Computed values

| Crystal | Symmetry | Functional | Result |
|---|---|---|---|
| La$_2$AgIn | Fm-3m | r²SCAN | plasma energy 2.65 eV; rms Fermi velocity ⟨v_F²⟩^(1/2) 3.16 ×10⁵ m/s; ρλ 27.1 ×10⁻¹⁶ Ω m²; transport spin polarisation -20 % |
| AgAuTe$_2$S$_2$ | P2/c | r2SCAN+rVV10 | PDOS(E$_F$) of silver 4d orbitals per eV per atom of Ag 0.017; PDOS(E$_F$) of gold 5d orbitals per eV per atom of Au 0.019; PDOS(E$_F$) of tellurium 5s orbitals per eV per atom of Te 0.001; PDOS(E$_F$) of tellurium 5p orbitals per eV per atom of Te 0.048; PDOS(E$_F$) of sulfur 3p orbitals per eV per atom of S 0.035 |
| CuFeF$_6$ | R-3 | r2SCAN+U | electron effective mass in the ab plane 4.7 mₑ; electron effective mass along [001] 2.4 mₑ |
| Pd8Bi2Se | Immm | r²SCAN | principal EFG component V$_{zz}$ at the Bi site -20.4 ×10²¹ V/m²; bismuth electric field gradient (EFG) asymmetry parameter 0.48; abs(C$_Q$) for Bi 208 MHz; highest pure quadrupole resonance frequency of bismuth 34.0 MHz; principal EFG component V$_{zz}$ at the Se site 7.08 ×10²¹ V/m²; selenium electric field gradient (EFG) asymmetry parameter 0.28 |